Simulation summary

Within HSE, NaPbSCl (space group P4/mmm) is found to have a computed least direct gap of 1.28 eV.

Within HSE, GaSe (space group C2/m) is found to have a computed least direct gap of 2.16 eV. Measurements on GaSe (ε, P-6m2) find a smallest direct gap of 2.03 eV (single crystal, 300 K, from excitonic lineshape fit to absorption edge, E perpendicular to c, optical absorption).

Within HSE, BaNbO<sub>2</sub>N (space group Ima2) is found to have a computed least direct gap of 1.02 eV, a density of 6.65 g/cm³ and an energy above competing phases of 36 meV/atom.

Within HSE, SrPb<sub>4</sub>(PO<sub>4</sub>)<sub>3</sub>(OH) (space group P6<sub>3</sub>) is found to have a computed least direct gap of 5.29 eV and a computed band gap with spin-orbit coupling of 4.77 eV.

PbSnTe<sub>2</sub> (space group R-3m) was studied in HSE, where its computed least direct gap equals 0.66 eV.

Within r2SCAN+rVV10, Sr<sub>3</sub>SbI<sub>3</sub> (space group Pm-3m) is found to have a computed least direct gap of 1.56 eV.

TlInSe<sub>2</sub> (space group R-3m) was studied in HSE, where its computed least direct gap equals 1.09 eV. Experiment gives TlInSe2 (TlSe type, I4/mcm) a smallest direct gap of 1.36 eV (single crystal, forbidden direct transition fit, optical absorption).

Within HSE, NaZnF<sub>3</sub> (space group R3c) is found to have a computed least direct gap of 6.36 eV.

Within HSE06+D3, In<sub>3</sub>AsSe<sub>3</sub> (space group R3m) is found to have a computed least direct gap of 0.17 eV and a density of 5.75 g/cm³.

NaLiBeI<sub>4</sub> (space group I-4) was studied in r2SCAN+rVV10, where its computed least direct gap equals 4.53 eV.

Within HSE, CsLiPb2Te3 (space group R3m) is found to have a computed least direct gap of 2.05 eV.

Cs<sub>2</sub>SnI<sub>6</sub> double perovskite was studied in HSE, where its computed least direct gap equals 0.77 eV.

Within HSE, TbAgPo<sub>2</sub> (space group P2<sub>1</sub>2<sub>1</sub>2<sub>1</sub>) (remark: 4f levels left out) is found to have a computed least direct gap of 1.06 eV.

Within HSE, CuZnPS4 (space group I-4) is found to have a computed least direct gap of 2.74 eV and a density of 3.53 g/cm³.

Rb<sub>3</sub>TlF<sub>6</sub> (space group I4/mmm) was studied in HSE, where its computed least direct gap equals 5.87 eV.

RbLuHfO<sub>4</sub> (space group P2/m) was studied in HSE, where its computed least direct gap equals 5.78 eV.